Computed values

We ran LC-ωPBE-D3(BJ)/SMD//B3LYP-D4 on Al–O bond cleavage in Al(OH)F(H₂O)-OAl(OH)₂(H₂O) (a cluster model of Al₂O₃) by HF in aqueous solution (3 further explicit waters, etchant at 1 mol/L, a path on which the metal first binds the new group) (remark: this method missed its lab check; the metal has fewer neighbors than in many solids, so may react far more easily than its film; the metal may hold too few waters; ωB97M-V's barriers on metals are below measured ones; forms with a further bridge, which can be much lower, were left out) and found that its overall free-energy barrier ΔG‡ (25 °C, largest climb from the reactants or any earlier minimum) is 51.2 kJ mol⁻¹ and its decadic logarithm of the Eyring–Polanyi rate per bond in s⁻¹ at 25 °C with etchant at 1 mol dm⁻³ is 3.8. We ran ωB97M-V/C-PCM//B3LYP-D4 on cleavage of the Si–O bond of a Si(OH)₂-O unit in the ring cluster Si(OH)₂O(SiH₂O)₃ (modelling SiO₂) by HF in aqueous solution (3 further explicit waters, etchant at 1 mol/L, associative path) (remark: this method missed its lab check) and found that its overall free-energy barrier ΔG‡ (25 °C, largest climb from the reactants or any earlier minimum) is 71.1 kJ mol⁻¹ and its decadic logarithm of the Eyring–Polanyi rate per bond in s⁻¹ at 25 °C with etchant at 1 mol dm⁻³ is 0.3. When the aqueous cleavage of the Ta-O bond of TaO(OH)2-OTaO(OH)2 (a cluster model of Ta2O5) by HO2⁻ (keeping its O-O bond) (3 further explicit waters, etchant at 1 mol/L, a path on which the metal first binds the new group) is calculated with r2SCAN-D4/SMD//B3LYP-D4 (remark: this method missed its lab check; the metal has fewer neighbors than in many solids, so may react far more easily than its film; the metal may hold too few waters; ωB97M-V's barriers on metals are below measured ones; forms with a further bridge, which can be much lower, were left out), the overall free-energy barrier ΔG‡ (25 °C, largest climb from the reactants or any earlier minimum) is 69.1 kJ mol⁻¹ and the decadic logarithm of the Eyring–Polanyi rate per bond in s⁻¹ at 25 °C with etchant at 1 mol dm⁻³ is 0.7. We ran ωB97M-V/C-PCM//B3LYP-D4 on Si-Si bond scission by OH⁻(aq) in Si(OSiH₃)(SiH₃)₂-SiH₃ (a molecular model of Si under native oxide) (3 further explicit waters, etchant at 1 mol/L, associative path) (remark: this method missed its lab check) and found that its overall free-energy barrier ΔG‡ (25 °C, largest climb from the reactants or any earlier minimum) is 30.7 kJ mol⁻¹ and its decadic logarithm of the Eyring–Polanyi rate per bond in s⁻¹ at 25 °C with etchant at 1 mol dm⁻³ is 7.4. We ran ωB97M-V/SMD//B3LYP-D4 on the aqueous cleavage of the Ge-O bond of Ge(OH)3-OSiH3 (a cluster model of SiGe's oxide) by OH⁻ (4 further explicit waters, etchant at 1 mol/L, an alternative to the lowest path found, associative path) (remark: this method missed its lab check) and found that its overall free-energy barrier ΔG‡ (25 °C, largest climb from the reactants or any earlier minimum) is 30.1 kJ mol⁻¹. We ran LC-ωPBE-D3(BJ)/SMD//B3LYP-D4 on the aqueous oxidation of the Si-Si bond of SiH2(NH2)-SiH3 (a cluster model of silicon-rich nitride) by HO2⁻ (3 further explicit waters, etchant at 1 mol/L, multistep oxidation) (remark: this method missed its lab check; probably overstates the barrier, as another protonated group would leave first) and found that its Δ‡G at 25 °C (greatest increase from the reactants or any preceding local minimum, counting those off the path) is 70.6 kJ mol⁻¹ and its decadic logarithm of the Eyring–Polanyi rate per bond in s⁻¹ at 25 °C with etchant at 1 mol dm⁻³ is 0.4. We ran DLPNO-CCSD(T)/CBS//B3LYP-D4 plus ωB97M-V/SMD solvation on H₂O₂ oxidation of the Si-H bond in SiH(NH₂)₂-H, a cluster model of hydrogen-rich nitride or polysilazane, in water (3 further explicit waters, etchant at 1 mol/L, an alternative to the lowest path found, multistep oxidation) (remark: this method missed its lab check) and found that its overall free-energy barrier ΔG‡ (25 °C, largest climb from the reactants or any earlier minimum) is 76.6 kJ mol⁻¹. When SiF₃–OSi(OH)₃ + H2O (aqueous Si–O cleavage, SiO₂ cluster model) (1 further explicit water, in pure water, associative path) is calculated with LC-ωPBE-D3(BJ)/SMD//B3LYP-D4 (remark: this method missed its lab check; the vibrations don't confirm a saddle), the overall free-energy barrier ΔG‡ (25 °C, largest climb from the reactants or any earlier minimum) is 48.9 kJ mol⁻¹ and the log₁₀(k_TST/s⁻¹) per bond (pure H₂O, 25 °C) is 4.2. When cleavage of Si(NH₂)₃-SiH₃ at its Si-Si bond by the HF₂⁻ anion in water, as a cluster model for silicon-rich nitride (3 further explicit waters, etchant at 1 mol/L, an alternative to the lowest path found, associative path) is calculated with ωB97M-V/SMD//B3LYP-D4 (remark: this method missed its lab check), the overall free-energy barrier ΔG‡ (25 °C, largest climb from the reactants or any earlier minimum) is 80.0 kJ mol⁻¹. We ran ωB97M-V/SMD//B3LYP-D4 on the aqueous-phase reaction of the OH⁻ anion with the cyclic silicon nitride cluster SiF₂NH(SiH₂NH) that breaks the Si–N bond of SiF₂-NH (3 further explicit waters, etchant at 1 mol/L, an alternative to the lowest path found, associative path) (remark: this method missed its lab check; ωB97M-V's Si-N barriers are far below those from measured etch rates) and found that its overall free-energy barrier ΔG‡ (25 °C, largest climb from the reactants or any earlier minimum) is 38.7 kJ mol⁻¹. When the Ge-Ge bond of Ge(GeH₃)₃-GeH₃, a cluster model of Ge, cleaved in water by acid hydrolysis with H₃O⁺ (3 further explicit waters, etchant at 1 mol/L, direct path with no adduct) is calculated with ωB97M-V/SMD//B3LYP-D4 (remark: this method missed its lab check; ωB97M-V's barriers for Ge and SiGe are far above those from measured etch rates), the overall free-energy barrier ΔG‡ (25 °C, largest climb from the reactants or any earlier minimum) is 193.5 kJ mol⁻¹, the decadic logarithm of the Eyring–Polanyi rate per bond in s⁻¹ at 25 °C with etchant at 1 mol dm⁻³ is -21.1 and the log k_2 (Eyring, per bond, k_2 in M⁻¹ s⁻¹, 25 °C, infinite dilution) is -21.1. When the aqueous cleavage of the Si-Si bond of SiH(OH)-Si on an edge of a ten-atom silicon cage capped with H, as on a (100) face (a cluster model of silicon), by HF₂⁻ with NH₄⁺ (3 further explicit waters, etchant at 1 mol/L, its parts already together, associative path) is calculated with ωB97M-V/SMD//B3LYP-D4 (remark: this method missed its lab check), the overall free-energy barrier ΔG‡ (25 °C, largest climb from the reactants or any earlier minimum) is 61.6 kJ mol⁻¹ and the log10 of the reaction rate per bond in 1/s from the Eyring equation at 25 °C with the preassociated etchant complex at 1 M is 2.0. When the aqueous cleavage of the Si-N bond of SiCl(OH)2-NHSiH3 (a cluster model of nitride with leftover Cl) by H2F3⁻ (3 further explicit waters, etchant at 1 mol/L, associative path) is calculated with LC-ωPBE-D3(BJ)/SMD//B3LYP-D4 (remark: this method missed its lab check; ωB97M-V's Si-N barriers are far below those from measured etch rates), the overall free-energy barrier ΔG‡ (25 °C, largest climb from the reactants or any earlier minimum) is 41.0 kJ mol⁻¹ and the decadic logarithm of the Eyring–Polanyi rate per bond in s⁻¹ at 25 °C with etchant at 1 mol dm⁻³ is 5.6. We ran ωB97M-V/SMD//B3LYP-D4 on the aqueous cleavage of the Si-N bond of SiF3-N(SiH3)2 (a cluster model of silicon nitride) by HF (4 further explicit waters, etchant at 1 mol/L, associative path) (remark: this method missed its lab check; rough, as its top isn't a saddle; ωB97M-V's Si-N barriers are far below those from measured etch rates) and found that its overall free-energy barrier ΔG‡ (25 °C, largest climb from the reactants or any earlier minimum) is 33.9 kJ mol⁻¹ and its decadic logarithm of the Eyring–Polanyi rate per bond in s⁻¹ at 25 °C with etchant at 1 mol dm⁻³ is 6.9. We ran LC-ωPBE-D3(BJ)/SMD//B3LYP-D4 on the aqueous cleavage of the Hf-O bond of Hf(OH)3-OY(OH)2(H2O) (a cluster model of doped or mixed HfO2) by water (3 further explicit waters, in pure water, hydrolysis) (remark: this method missed its lab check; the metal has fewer neighbors than in many solids, so may react far more easily than its film; the metal may hold too few waters; ωB97M-V's barriers on metals are below measured ones; forms with a further bridge, which can be much lower, were left out) and found that its overall free-energy barrier ΔG‡ (25 °C, largest climb from the reactants or any earlier minimum) is 46.5 kJ mol⁻¹ and its log₁₀(k_TST/s⁻¹) per bond (pure H₂O, 25 °C) is 4.7. When the aqueous reaction of H₃PO₄ with Si(OH)₃–NHSi(NH₂)₃ (a molecular model of silicon nitride) to cleave the Si–N linkage (3 further explicit waters, etchant at 1 mol/L, associative path) is calculated with LC-ωPBE-D3(BJ)/SMD//B3LYP-D4 (remark: this method missed its lab check; ωB97M-V's Si-N barriers are far below those from measured etch rates), the overall free-energy barrier ΔG‡ (25 °C, largest climb from the reactants or any earlier minimum) is 51.2 kJ mol⁻¹ and the decadic logarithm of the Eyring–Polanyi rate per bond in s⁻¹ at 25 °C with etchant at 1 mol dm⁻³ is 3.8.